Calculated properties

I3 Mn1 Rb1 (space group P63/mmc), point defect Al_{Mn}, sublattice concentration 1/6 / DFT (r2SCAN) / net spin moment of the cell 4.002 μB / largest spin moment on one atom 4.461 μB
CdGeO3 perovskite (space group Pnma), Ga substituting for Ge, 1 in 8 / DFT-PBEsol (remark: doubtful) / net spin moment of the cell 0.393 μB / largest spin moment on one atom 0.019 μB
Al5 Ga1 P3 Sb3 (space group Pmm2), neutral point defect Va_{Al} (next to 4 P), simulation box of 24 atoms / SCAN (remark: doubtful: the moment doesn't fit the electron count, so bands are partly filled on this k-mesh) / net spin moment of the cell 2.111 μB / largest spin moment on one atom 0.276 μB
lead germanate (space group P3), point defect Bi_{Pb} (site 7 of 9), sublattice concentration 1/15 / DFT (LDA) (remark: doubtful) / net spin moment of the cell 0.099 μB / largest spin moment on one atom 0.013 μB
Cl4 F2 K2 Ru1 (space group C2/m), neutral point defect Va_{Ru}, simulation box of 36 atoms / N12 / net spin moment of the cell 6.001 μB / largest spin moment on one atom 1.781 μB
Al1 Na1 P2 S6 (space group Fdd2), point defect As_{S} (site 2 of 3), sublattice concentration 1/24 / DFT (r2SCAN) / net spin moment of the cell 1 μB / largest spin moment on one atom 0.359 μB
ordered Ga0.125Al0.875Sb (space group P3m1), point defect Ti_{Al} (site 3 of 7), sublattice concentration 1/21 / DFT-PBEsol / net spin moment of the cell 1 μB / largest spin moment on one atom 0.838 μB
Ga7 P6 Sb1 (space group R3m), neutral point defect Va_{Ga} (site 6 of 7), simulation box of 42 atoms / DFT (r2SCAN) (remark: doubtful) / net spin moment of the cell 1.001 μB / largest spin moment on one atom 0.129 μB
SnCl2 (space group C2/m), neutral Cl vacancy (site 2 of 3), 27-atom cell / DFT (LDA) / net spin moment of the cell 1 μB / largest spin moment on one atom 0.673 μB
Mg1 O8 Sn3 Zn4 (space group Pm), point defect F_{O} (site 8 of 8), sublattice concentration 1/16 / B3PW91 (remark: doubtful) / net spin moment of the cell 0.500 μB / largest spin moment on one atom 0.043 μB
Mg5 Mn1 S6 (space group C2/m), point defect Bi_{Mn}, sublattice concentration 1/4 / r²SCAN+rVV10 (remark: doubtful: the run may have ended in a false, metastable or unconverged electronic or spin state) / net spin moment of the cell 15.94 μB
ordered Zr0.5Ti0.5I2, vanadium replacing Zr in a sheet, sublattice concentration 1/6 / DFT-PBEsol / net spin moment of the cell 3 μB / largest spin moment on one atom 2.283 μB
H3 O6 P2 Rb1 (space group P-1), point defect Si_{P} (site 2 of 2), sublattice concentration 1/4 / r²SCAN+rVV10 / net spin moment of the cell 1 μB / largest spin moment on one atom 0.119 μB
Cu1 Sb3 Sr2 Zn2 (space group P63/mmc), neutral point defect Zn_{Cu}, simulation box of 48 atoms / r²SCAN+rVV10 (remark: doubtful: the moment doesn't fit the electron count, so bands are partly filled on this k-mesh) / net spin moment of the cell 0.556 μB / largest spin moment on one atom 0.062 μB
silicon disulfide (space group P21/c), point defect In_{Si}, 12.5% In substitution / DFT (r2SCAN) / net spin moment of the cell 1 μB / largest spin moment on one atom 0.257 μB
Br1 Cl1 Pb1 (space group Pnma), point defect In_{Pb}, sublattice concentration 1/8 / DFT-PBEsol / net spin moment of the cell 1 μB / largest spin moment on one atom 0.353 μB